HSE06 run on YRhGa (Pnma), Zn substituting for Ga, 1 in 8 finished: substitution energy E_sub = 0.68 eV
PET-MAD-S 1.6 (machine-learned potential) run on Cu2InGaTe4 (I-42m, #121), Zn_Ga, 1/4 substitution finished: substitution energy E_sub = -0.10 eV
r2SCAN run on ZrAgCu (P-6m2, #187), Nb_Zr, 1/12 substitution (remark: doubtful) finished: substitution energy E_sub = 0.58 eV
r2SCAN+SOC run on La3CuAl3Si2 (P31m, #157), Ga_Si, 1/6 substitution (remark: doubtful: it includes the strain energy of another functional's geometry) finished: substitution energy E_sub = 0.14 eV
HSE06 run on γ′-TaCo3, Be_Co, 1/24 substitution finished: substitution energy E_sub = -0.41 eV
PBEsol run on SrZn2P2 (I4/mmm, #139), Al_Zn, 1/10 substitution finished: substitution energy E_sub = 0.10 eV
r2SCAN+rVV10 run on Mg3VRh4 (R-3m, #166), Au_Rh (next to 7 Mg, 6 Rh and 1 V), 1/16 substitution finished: substitution energy E_sub = 0.17 eV
HSE06 run on NbVO5 (Pnma, #62), S_O (site 4 of 4), 1/20 substitution finished: substitution energy E_sub = 2.96 eV